DFT results

Q: What does SevenNet-0 (machine-learned potential) give for As2Cr2I2V (space group C2/m, no. 12) (under biaxial strain of -2% in the (001) plane) (remark: doubtful: the cells may differ in a second way, such as a distortion that only some of them made, so their differences needn't come from the stated change)?
A: The strain energy per atom is 5.967 meV/atom and the mean in-plane stress σ∥ (positive = tensile) is -1.927 GPa.

Q: What does optB88-vdW give for CoMnO6Sr2 (space group Fm-3m, no. 225)?
A: The net magnetic moment μ is 0.49 μB/atom.

Task: estimate the PBEsol+U result for CoKO2 (space group I-4, no. 82).
Answer: largest atomic spin magnetic moment 2.800 μB

Q: What does DFT (PBEsol) give for Co6FeRuSi8 (space group R3, no. 146)?
A: The largest atomic spin magnetic moment is 0.423 μB.

Q: What does DFT (PBE) give for CoMo2Ni (space group P4/mmm, no. 123) (remark: doubtful)?
A: The theoretical bandgap energy is 0.00 eV.

Q: What does DFT (PBEsol) give for wurtzite MgTe (under biaxial strain of -3% in the (10-10) plane)?
A: The directional harmonic mean hole mass ⟨1/mh*⟩⁻¹ is 0.428 m_e.

Task: estimate the SevenNet-l3i5+D3(BJ) (machine-learned potential) result for zinc-blende InAs (space group F-43m) (-3% biaxial strain in the (001) plane).
Answer: lowest Γ-point phonon frequency excluding acoustic modes (imaginary reported as negative) 207.8 cm-1

Task: estimate the vdW-DF-cx result for BiRh2 (space group Fm-3m, no. 225).
Answer: average volume per atom 19.9 A^3/atom